crystal	space group	system	functional	remark	result
diamond cubic Si	Fd-3m, No. 227	complex formed by tellurium on a lattice site and sulfur on a lattice site (Te<sub>Si</sub>–S<sub>Si</sub>), charge-state-specific ground-state geometry	HSE06	a charge isn't stable at this strain	E<sub>f</sub>(ε) − E<sub>f</sub>(0) for charge state q = 0, biaxial strain ε = +2% in the (001) plane, most favorable orientation -328 meV; formation energy at +1% strain under [110] uniaxial stress relative to the unstrained crystal, charge state 0, energetically most favourable orientation -58 meV
hydroxylated ZnO(10-10) (wurtzite) with 3.0 terminal OH, 3.0 bridging OH and 3.0 H<sub>2</sub>O per square nanometre	-	reaction O-H* + ZnEt2 → O-ZnEt* + C2H6 (first ligand exchange), 1.34 nm² supercell	RPBE//r²SCAN+rVV10	r2SCAN+rVV10 missed its lab check on barriers	activation barrier from the adsorbed state 0.57 eV; transition state energy with respect to the isolated reactants 1.14 eV; reverse barrier height with respect to the products in their adsorbed state 1.68 eV; E<sub>a</sub>,overall incl. desorption (largest energy increase from any state to a later one) 1.14 eV
Ag<sub>3</sub>Sn intermetallic	Pmmn, No. 59	D0a, axes ordered b < c < a, [001] tension with all other stress components relaxed to zero	PBEsol	not checked against measurements; in r2SCAN an instability sets in before the peak	engineering strain corresponding to the ideal tensile strength 18.6 %
wz-AlN:Li,Si with 8.33% Li and 16.7% Si as percentages of all cation sites	-	stress-free, single Al<sub>36</sub>Si<sub>8</sub>Li<sub>4</sub>N<sub>48</sub> special quasirandom structure, lowest-barrier path found without constraints for polarization reversal in 48 formula units	PBEsol	not checked against measurements	transition-state energy for polarization switching, relative to the initial polar state 89.0 meV per formula unit